Calculated properties

crystal; space group; system; method; remark; result; expt.
rhombohedral ordered Mg0.25Zn0.75O; R3m; -; PBE; -; "unit-cell edge length a 3.267 Å; unit-cell parameter c 31.89 Å"; -
rhombohedral Hf3VN4; R-3m; -; LDA; -; N(E) within ~0.4 eV of EF 0.449 states/eV per atom; -
triclinic ordered Ag2MgGeTe2.5S1.5; P1; -; PBEsol; -; electron band mass 0.19 mₑ; -
anti-PbCl2-type Cs2Se; -; neutral cesium vacancy (3-fold site), 24-site supercell; PBEsol; doubtful; "net spin magnetisation per cell 0.426 Bohr magnetons; maximum local spin moment 0.034 Bohr magnetons"; -
monoclinic ordered Hf0.5Ti0.5; C2/m; -; PET-MAD-S 1.6 (machine-learned potential); -; E_f 0.0 eV per atom; -
GeSiO4; C2; (100) surface, 4.2 Å film; LAK; -; IP 8.6 eV; -
rhombohedral ordered In0.2Ga0.8Sb; R3m; (11-20) surface plane, 8.8 Å thick layer; PBEsol; -; electron affinity 4.0 eV; -
tetragonal GeO; P4/nmm; -; rVV10; -; "unit-cell edge length a 3.654 Å; unit-cell parameter c 4.503 Å; ρ 4.896 g/cc; mean distance to the closest neighbouring atom 2.105 Å; average distance d_avg from Ge to the 4 nearest atoms 2.105 Å"; -
Sc4SeS5; -; neutral S vacancy (site 1 of 5) in a sheet, 30-atom cell; r2SCAN+D3(BJ)-ATM; doubtful; IP 5.3 eV; -
orthorhombic ordered In0.5Al0.5N; Pmc21; (001) biaxial strain ε∥ = +0.8%, ordered-cell indexing; r2SCAN; -; "calculated max. energy gap near EF 1.642 eV; calculated E_LUMO − E_HOMO 1.642 eV"; In0.5Al0.5N (alloy, wurtzite, P63mc): optical gap 2.56 eV (film, sputtered on sapphire, degenerate n-type 10^20-10^21 cm-3, Burstein-Moss shifted)
monoclinic W5Mo2C7; Cm; neutral carbon vacancy (site 6 of 7), relative to the pure elements, supercell of 42 atoms; r2SCAN; -; ΔEf 2.4 eV; -
monoclinic Hf2ZrSTeSe4; Cm; -; optB88-vdW; doubtful: it includes the strain energy of another functional's geometry; excess enthalpy over a mechanical mixture of Cm Hf2ZrSSe5 and Cm Hf2ZrSTe5 0.965 meV/atom; -